Crystal & Symmetry & System & Method & Remark & Result \\
\hline
indium zinc oxide (amorphous, 2 In per 1 Zn) & - & In atom (neighbours O at 2.17, 2.18, 2.20, 2.24 and 2.27 Å; H at 1.84 Å; nearest metal In at 3.22 Å; 1.84 Å from the defect) at interstitial H (charge -1; as H on metal; nearest metals In at 1.8 Å, In at 2.0 Å, Zn at 2.9 Å, Zn at 3.1 Å and In at 3.4 Å) & DFT (r2SCAN) & not checked against measurements; a learned potential made the glass; usually not the lowest form at this charge; without the cell's charged background, about 0.2 eV higher per unit of positive charge; with the core hole its sign may differ & initial-state In 1s core-level binding energy shift relative to the In average in the defect-free film -0.09 eV; initial-state ΔBE(In 1s) vs. the same atom without the defect -0.19 eV \\
gallium zinc oxide (amorphous, 1 Ga per 1 Zn) & - & Ga atom (bonded to 4 O; 3.35 Å from the defect) at an O vacancy (charge +2; the missing O was bonded to 1 Ga and 3 Zn; nearest metals Ga at 2.2 Å, Zn at 2.7 Å, Zn at 2.8 Å, Zn at 2.8 Å and Zn at 3.1 Å) & LAK on r2SCAN geometries & such values missed their lab check; a learned potential made the glass; includes a lasting rearrangement of the glass & ⁷¹Ga quadrupolar coupling constant C_Q 9.8 MHz \\
O-vacancy defect near the interface of an amorphous ZrO$_{2}$ film on amorphous SiO$_{2}$ & - & layer: amorphous SiO$_{2}$, distance from interface 2: 0.3 Å, bonded atoms: 1 Si + 2 Zr & HISS & one site in one model; includes a wider rearrangement of the stack; the same calculation in HSE06 missed its lab check & disproportionation energy U_eff for 2 D^q → D^(q+1) + D^(q−1), q = +1 -2.15 eV \\
zinc-blende boron monophosphide & F-43m & cobalt in an interstitial position (Co$_\text{i}$), q = +1, spin state 2S = 2 & r2SCAN + T-matrix & not checked against measurements; leaves out scattering by the defect's spin or reorientation & first (lowest) phonon-scattering resonance frequency, from phase shifts, whether sharp or broad 5.5 THz \\
initially clean InP(110) after adsorption of 12.2 Br atoms per nm² & - & reaction 1/2 Br2(g) → Br(surface), 1.47 nm² surface cell & HSE06//r2SCAN+rVV10 & r2SCAN+rVV10 missed its lab check on metals; a rebuilt layer, which a real surface needn't reach & coverage-averaged reaction energy, 0 → this coverage -1.16 eV; average reaction energy from 10.9 per nm² to this coverage -0.95 eV \\
the reactant complex of the gas-phase protolysis NbF5 + PH3 → Nb(PH2)F4 + HF & - & singlet & ωB97X-D3(BJ) & - & entropy relative to the separated reactants at 298 K and 1 bar -139.2 J/(mol K); Hirshfeld partial charge summed over the first reactant's atoms -0.27 e \\
regular O atom near the interface of nitrided SiO2 on the polar faces of 4H-SiC & - & 1.0 Å into the amorphous SiO2 from interface 1, the Si face, (0001), of 4H-SiC against nitrided SiO2, total charge +1, reaction: H in a bond of the channel → H on the interface's O & HSE06 + transition-state theory with a kT/h prefactor & one path at one site in one model; not checked against measurements & lg(k$_{f}$/s⁻¹), ZPE-corrected, at 125 °C 5.7; lg(k$_{f}$/s⁻¹), ZPE-corrected, at 400 °C 8.9; log10(k$_{rev}$/s⁻¹) with zero-point energy correction at 125 °C -4.8; log10(k$_{rev}$/s⁻¹) with zero-point energy correction at 400 °C 2.7 \\
bulk AgCl & Fm-3m & etch reaction AgCl(s) + HI(g) → AgI(g) + HCl(g) & r2SCAN+rVV10 & - & overall energy of reaction per atom etched 1.89 eV \\
ferroelectric orthorhombic hafnium(IV) oxide & - & carbon-on-oxygen substitution complexed with a carbon-on-oxygen substitution (CO–CO), charge +1, spin 1/2, on the O site with 4 Hf at a mean 2.18 Å and the O site with 4 Hf at a mean 2.18 Å, about C1 symmetry, nucleus: Hf with 6 O at 1.97 to 2.48 Å and 2 C at 2.27 to 2.29 Å, 2.27 Å from the atom with the most spin & DD-PBE0 on HSE06 geometries & the electron may be partly the host's own & net unpaired spin inside the atomic Voronoi polyhedron 0.100 electrons \\
hexagonal gallium mononitride & - & fluorine in an interstitial position complexed with a phosphorus-on-nitrogen substitution (F$_\text{i}$–P$_\text{N}$), N↑ − N↓ equivalent to 1 μB at q = +2 and 0 μB at q = +1, higher-lying local minimum at q = +1 & HISS + one-dimensional multiphonon theory with HSE06 coupling & it has rearranged away from the named sites; one charge is never the lowest (negative U); other routes probably dominate; depends on where the coupling is taken; such values missed their lab check badly, and real capture can be far faster & direct non-radiative multiphonon capture cross-section for electrons at 300 K, defect initially in charge state +2 3.2e-22 cm² \\
bare (110)-oriented GaAs substrate & - & etch step *Ga + *AsH2 + HF(g) → *Ga-F + AsH3(g) (HF turning AsH2 into AsH3; once the site has reacted with 2 HF), 1.35 nm² surface cell & transition-state theory on HSE06-D3(BJ)//r2SCAN+rVV10 & not checked against measurements; the products lie above the transition state & log₁₀ of the barrier-crossing rate (s⁻¹ per free site) from the gas phase at 600 °C and 1 Torr 4.3 \\
reaction ScCp2Cl* → ScCp2* + Cl* on Al/Sc-terminated Al3Sc(111) precovered with 6.9 Cl per nm² & - & surface cell area 2.03 nm² & harmonic transition-state theory on RPBE//rev-vdW-DF2 & the barrier may be too high, as the path starts above the reactants' lowest state; any barrier to entering the layer is left out; may be too fast, as any rise to the separated fragments isn't counted & log10 of the reactive sticking probability at 300 °C, assuming no blocking by the layer -24.4 \\
splitting of adsorbed CN into adsorbed carbon and adsorbed N on Al-terminated NiAl(100) & - & - & harmonic transition-state theory on RPBE//rev-vdW-DF2 & - & log10 of the forward rate coefficient in s⁻¹ at 200 °C -3.9; log10 of the forward rate coefficient in s⁻¹ at 300 °C -1.0; log10 of the forward rate coefficient in s⁻¹ at 400 °C 1.1; log10 of the reverse rate coefficient in s⁻¹ per surface site at 300 °C, for unit coverages of the reacting species -10.8 \\
In on Al's site near the interface of Al2O3 on As-terminated In0.5Ga0.5As(001) & - & 0.2 Å into the amorphous Al2O3 from interface 1, the upper As-terminated (001) face of In0.5Ga0.5As against Al2O3, at a site bonded to 1 As + 4 O, Fermi level at the VBM of In0.5Ga0.5As, against tetragonal In and fcc Al & DFT (r2SCAN) & one site in one model; includes a wider rearrangement of the stack; not converged with the cell's size; not checked against measurements & ΔE$_{f}$, charge state 0 2.67 eV; ΔE$_{f}$, charge state -1 2.92 eV; ΔE$_{f}$, charge state -2 3.39 eV \\
alpha-aluminum(III) oxide & R-3c & lanthanum-on-aluminum substitution complexed with a carbon-on-oxygen substitution (LaAl–CO), charge +1, spin 1/2, about C1 symmetry, nucleus: Al with 6 O at 1.83 to 2.03 Å, 2.53 Å from the atom with the most spin & hybrid DFT (HSE06) & this charge is never the stable one & net unpaired spin inside the atomic Voronoi polyhedron 0.005 electrons; s-orbital spin population in the atom's PAW sphere 0.002 electrons; site-projected net spin of p character (PAW sphere) 0.001 electrons; d-orbital spin population in the atom's PAW sphere 0.001 electrons \\
clean β-Ga$_{2}$O$_{3}$(010) slab & - & F atom (in C4F5; bonded to C; F-C 1.39 Å; one of 4 alike) of reacted hexafluorobutadiene (split into F (on Ga) and C4F5 (on Ga and O)), coverage = 0.73/nm2 & r2SCAN+rVV10 & the surface is metastable, as it has a lower form; other products may be lower & Δz above the uppermost heavy atom of the adsorbate-free surface 2.4 Å \\